Simulation summary

[r2SCAN with HSE06 band edges] Ba2WO3F4 (space group Cc), fluorine self-interstitial: number of unpaired electrons in the +1 charge state = 0.00, number of unpaired electrons in the 0 charge state = 1, number of unpaired electrons in the -1 charge state = 0.00
[r2SCAN with HSE06 band edges] Y4Zr3O12 (space group P-1), interstitial Y (remark: further charges may be stable): number of unpaired electrons in the +3 charge state = 0.00, number of unpaired electrons in the +2 charge state = 1, number of unpaired electrons in the +1 charge state = 0.00
[r2SCAN+rVV10 with HSE06 band edges] intermetallic CaMg2Bi2 (space group P-3m1), bismuth self-interstitial (remark: further charges may be stable): number of unpaired electrons in the +3 charge state = 0.00, number of unpaired electrons in the +2 charge state = 1, number of unpaired electrons in the +1 charge state = 0.00, number of unpaired electrons in the -1 charge state = 0.00
[r2SCAN with HSE06 band edges] Lu3ScO6 (space group R-3), F on O's site, site 18f at 0.03 0.21 0.4: number of unpaired electrons in the +1 charge state = 0.00, number of unpaired electrons in the 0 charge state = 1, number of unpaired electrons in the -1 charge state = 0.00
[r2SCAN with HSE06 band edges] KS2O3 (potassium tetrathionate) (space group Cc), fluorine dopant on an oxygen site, Wyckoff site 4a, x = 0.12, y = 0.06, z = 0.44: number of unpaired electrons in the +1 charge state = 0.00, number of unpaired electrons in the 0 charge state = 1, number of unpaired electrons in the -1 charge state = 0.00
[r2SCAN with HSE06 band edges] magnesium niobium oxide Mg3Nb2O8 (space group Cmce), chlorine dopant on an oxygen site, at (0, 0.0, 0.24), Wyckoff 8f (remark: further charges may be stable): number of unpaired electrons in the +1 charge state = 0.00, number of unpaired electrons in the 0 charge state = 1
[r2SCAN with HSE06 band edges] M-fergusonite lutetium niobate, zirconium dopant on a lutetium site (remark: further charges may be stable): number of unpaired electrons in the +1 charge state = 0.00, number of unpaired electrons in the 0 charge state = 1
[r2SCAN+rVV10 with HSE06 band edges] 2H-MoSeS (space group P63mc), S on Mo's site (remark: further charges may be stable): number of unpaired electrons in the 0 charge state = 0.00, number of unpaired electrons in the -1 charge state = 1, number of unpaired electrons in the -2 charge state = 0.00
[r2SCAN with HSE06 band edges] Mg2GeS4 (space group Pnma), germanium vacancy (remark: further charges may be stable): number of unpaired electrons in the +2 charge state = 0.00, number of unpaired electrons in the +1 charge state = 1, number of unpaired electrons in the 0 charge state = 0.00, number of unpaired electrons in the -3 charge state = 1, number of unpaired electrons in the -4 charge state = 0.00
[r2SCAN with HSE06 band edges] platinum tin selenide PtSnSe (space group Pca2_1), tin vacancy: number of unpaired electrons in the +2 charge state = 0.00, number of unpaired electrons in the +1 charge state = 1, number of unpaired electrons in the 0 charge state = 0.00
[r2SCAN with HSE06 band edges] Cd2SnSiP4 (space group I-4), C on P's site (remark: further charges may be stable): number of unpaired electrons in the 0 charge state = 1, number of unpaired electrons in the -1 charge state = 0.00
[r2SCAN with HSE06 band edges] Ag2CdSiSe2S2 (space group C2), N on S's site: number of unpaired electrons in the 0 charge state = 1, number of unpaired electrons in the -1 charge state = 0.00
[r2SCAN with HSE06 band edges] strontium niobium oxide Sr4Nb2O9 (space group P6_3/m), tungsten dopant on a niobium site: number of unpaired electrons in the +1 charge state = 0.00, number of unpaired electrons in the 0 charge state = 1, number of unpaired electrons in the -1 charge state = 0.00
[r2SCAN with HSE06 band edges] yttrium magnesium indium sulfide YMgInS4 (space group Imma), calcium dopant on an yttrium site (remark: further charges may be stable): number of unpaired electrons in the 0 charge state = 1, number of unpaired electrons in the -1 charge state = 0.00
[r2SCAN with HSE06 band edges] Sr2MgWO6 (space group I4/m), Mg on W's site (remark: further charges may be stable): number of unpaired electrons in the -2 charge state = 2, number of unpaired electrons in the -3 charge state = 1, number of unpaired electrons in the -4 charge state = 0.00
[r2SCAN with HSE06 band edges] barium strontium oxide BaSrO2 (space group R-3m), nitrogen dopant on an oxygen site: number of unpaired electrons in the +3 charge state = 0.00, number of unpaired electrons in the +2 charge state = 1, number of unpaired electrons in the +1 charge state = 2, number of unpaired electrons in the 0 charge state = 1, number of unpaired electrons in the -1 charge state = 0.00
[r2SCAN with HSE06 band edges] lithium magnesium bromide Li2MgBr4 (space group Cmmm), zinc dopant on a lithium site: number of unpaired electrons in the +1 charge state = 0.00, number of unpaired electrons in the 0 charge state = 1, number of unpaired electrons in the -1 charge state = 0.00
[r2SCAN with HSE06 band edges] 2H-copper indium oxide (space group P6_3/mmc), indium self-interstitial (remark: further charges may be stable): number of unpaired electrons in the +2 charge state = 1, number of unpaired electrons in the +1 charge state = 0.00
[r2SCAN with HSE06 band edges] Al2GeSe (space group I-42d), germanium self-interstitial: number of unpaired electrons in the +2 charge state = 0.00, number of unpaired electrons in the +1 charge state = 1, number of unpaired electrons in the 0 charge state = 0.00, number of unpaired electrons in the -2 charge state = 0.00
[r2SCAN with HSE06 band edges] Ge3N4 (space group P31c), Al on Ge's site, site 6c at 0.09 0.83 0.3 (remark: further charges may be stable): number of unpaired electrons in the 0 charge state = 1, number of unpaired electrons in the -1 charge state = 0.00
[r2SCAN with HSE06 band edges] thulium platinum antimonide TmPtSb (space group F-43m), nitrogen dopant on an antimony site (remark: further charges may be stable): number of unpaired electrons in the -1 charge state = 1, number of unpaired electrons in the -2 charge state = 0.00
[r2SCAN with HSE06 band edges] gallium aluminum nitride Ga3AlN4 (space group P-43m), magnesium dopant on a gallium site (remark: further charges may be stable): number of unpaired electrons in the 0 charge state = 1, number of unpaired electrons in the -1 charge state = 0.00
[r2SCAN with HSE06 band edges] copper gallium aluminum selenide Cu3GaAl2Se6 (space group C2), gallium vacancy (remark: further charges may be stable): number of unpaired electrons in the -1 charge state = 2, number of unpaired electrons in the -3 charge state = 0.00
[r2SCAN with HSE06 band edges] wolframite-type magnesium molybdate, molybdenum self-interstitial (remark: further charges may be stable): number of unpaired electrons in the +6 charge state = 0.00, number of unpaired electrons in the +5 charge state = 1, number of unpaired electrons in the +4 charge state = 0.00, number of unpaired electrons in the +2 charge state = 0.00, number of unpaired electrons in the +1 charge state = 1, number of unpaired electrons in the 0 charge state = 0.00
[r2SCAN with HSE06 band edges] lanthanum molybdenum oxide La6MoO12 (space group R-3), molybdenum-on-lanthanum antisite defect (remark: further charges may be stable): number of unpaired electrons in the +3 charge state = 0.00, number of unpaired electrons in the +2 charge state = 1, number of unpaired electrons in the +1 charge state = 2
[r2SCAN with HSE06 band edges] SrGa2O4 (space group P21/c), Si on Ga's site, site 4e at 0.26 0.61 0.93 (remark: further charges may be stable): number of unpaired electrons in the +1 charge state = 0.00, number of unpaired electrons in the 0 charge state = 1
[r2SCAN with HSE06 band edges] ilmenite-type zinc metagermanate (space group R-3), aluminum dopant on a germanium site (remark: further charges may be stable): number of unpaired electrons in the 0 charge state = 1, number of unpaired electrons in the -1 charge state = 0.00
[r2SCAN with HSE06 band edges] intermetallic Ba3Sn2 (space group P4_32_12), boron dopant on a tin site: number of unpaired electrons in the +1 charge state = 2, number of unpaired electrons in the 0 charge state = 1, number of unpaired electrons in the -1 charge state = 0.00
[r2SCAN with HSE06 band edges] ZnBeGe2N4 (space group I-4), zinc vacancy: number of unpaired electrons in the -1 charge state = 1, number of unpaired electrons in the -2 charge state = 0.00
[r2SCAN with HSE06 band edges] kyanite-type Al2GeO5, germanium-on-aluminum antisite defect, on the 2i (0.04, 0.32, 0.3) site: number of unpaired electrons in the +1 charge state = 0.00, number of unpaired electrons in the 0 charge state = 1, number of unpaired electrons in the -1 charge state = 0.00
[r2SCAN+rVV10 with HSE06 band edges] BaSnS3 (space group Pnma), F on S's site, site 4c at 0.21 0.25 0.79: number of unpaired electrons in the +1 charge state = 0.00, number of unpaired electrons in the 0 charge state = 1, number of unpaired electrons in the -1 charge state = 0.00
[r2SCAN with HSE06 band edges] delafossite copper scandium oxide (space group R-3m), oxygen self-interstitial: number of unpaired electrons in the +1 charge state = 1, number of unpaired electrons in the 0 charge state = 2, number of unpaired electrons in the -1 charge state = 1, number of unpaired electrons in the -2 charge state = 0.00